First-principles data

Nb2Rh2InSb [I-42d], neutral Rh-on-Sb antisite, 24-atom cell, from the pure elements; AM05 (remark: doubtful: it includes the strain energy of another functional's geometry); formation energy: 3.9 eV
trigonal Pt3Pd2Zn4 [P-3m1, trigonal], (10-11)-oriented surface, thickness t = 10.1 Å; HSE06; theoretical band gap: 0.0 eV